Computed values

rev-vdW-DF2 run on bare rutile TiO2(110), ordered monolayer of the thiol C4H10S (R-SH → RS* + H*, R = butyl, H* on a surface anion), Γ = 5.23 molecules nm⁻², 2/cell (remark: this kind of calculation missed its lab check; sensitive to the slab's thickness; not every molecule is bonded to the surface; protons moved, so the layer isn't quite the equation's product) finished: monolayer thickness d between the uppermost atoms of the uncoated substrate and of the molecules, neglecting H = 6.6 angstrom
rev-vdW-DF2 run on Cu(111) (clean surface), ordered monolayer of the sulfonic acid C4H10O3S (R-SO3H → RSO3* + ½ H2, R = butyl), Γ = 5.21 molecules nm⁻², 2/cell (remark: this kind of calculation missed its lab check) finished: monolayer thickness d between the uppermost atoms of the uncoated substrate and of the molecules, neglecting H = 7.5 angstrom
rev-vdW-DF2 run on Al2O3(0001) (α phase, clean surface), ordered monolayer of the alcohol C18H38O (R-OH → RO* + H*, R = octadecyl, H* on a surface anion), Γ = 5.11 molecules nm⁻², 1/cell (remark: this kind of calculation missed its lab check) finished: monolayer thickness d between the uppermost atoms of the uncoated substrate and of the molecules, neglecting H = 22.0 angstrom
rev-vdW-DF2 run on Mo(110) (clean surface), ordered monolayer of the phosphonic acid C4H11O3P (R-PO(OH)2 → RPO3H* + ½ H2, R = butyl), Γ = 4.77 molecules nm⁻², 1/cell (remark: this kind of calculation missed its lab check) finished: monolayer thickness d between the uppermost atoms of the uncoated substrate and of the molecules, neglecting H = 7.3 angstrom
rev-vdW-DF2 run on (001) face of bare monoclinic WO3, ordered monolayer of the phosphonic acid C11H25O4P (R-PO(OH)2 → RPO3H* + H*, R = 11-hydroxyundecyl, H* on a surface anion), Γ = 3.69 molecules nm⁻², 2/cell (remark: this kind of calculation missed its lab check; protons moved, so the layer isn't quite the equation's product) finished: monolayer thickness d between the uppermost atoms of the uncoated substrate and of the molecules, neglecting H = 11.1 angstrom
rev-vdW-DF2 run on W(110) (clean surface), ordered monolayer of the carboxylic acid C12H24O3 (R-COOH → RCOO* + ½ H2, R = 11-hydroxyundecyl), Γ = 4.04 molecules nm⁻², 2/cell (remark: this kind of calculation missed its lab check) finished: monolayer thickness d between the uppermost atoms of the uncoated substrate and of the molecules, neglecting H = 13.0 angstrom
rev-vdW-DF2 run on Ru(0001) (clean surface), ordered monolayer of the phosphonic acid C12H24F3O3P (R-PO(OH)2 → RPO3H* + ½ H2, R = 12,12,12-trifluorododecyl), Γ = 4.54 molecules nm⁻², 2/cell (remark: this kind of calculation missed its lab check) finished: monolayer thickness d between the uppermost atoms of the uncoated substrate and of the molecules, neglecting H = 16.7 angstrom